Computed values

Q: What does RPBE + harmonic transition-state theory on rescaled rev-vdW-DF2 geometries and vibrations give for outward diffusion of F at the Si/Ti-terminated C54-TiSi2(131) surface (axes a < b < c, the most weakly bound atom of an adsorbed layer of 5.4 F atoms/nm² (4 per cell), with the others left on the surface, from its most stable site up to 2.15 Å deep to that on the surface) (remark: not checked against measurements; the saddle leads to a state with a displaced host atom)?
A: The log₁₀(k/s⁻¹) at 200 °C is 12.2, the log₁₀(k/s⁻¹) at 300 °C is 12.3 and the log₁₀(k/s⁻¹) at 400 °C is 12.4.

Q: What does BEEF-vdW + harmonic transition-state theory on rescaled rev-vdW-DF2 geometries and vibrations give for N diffusion toward the bulk at the tetragonal WSi2(112) surface with Si termination (the most weakly bound atom of an adsorbed layer of 9.7 N atoms/nm² (8 per cell), with the others left on the surface, from its most stable site on the surface to that up to 2.15 Å deep) (remark: not checked against measurements; the layer reconstructs the surface, and other reconstructions may be lower; metastable, as a structure with one of the layer's atoms under the surface lies lower; the highest saddle may be that of a move along the surface)?
A: The log₁₀(k/s⁻¹) at 200 °C is -1.1, the log₁₀(k/s⁻¹) at 300 °C is 1.4 and the log₁₀(k/s⁻¹) at 400 °C is 3.2.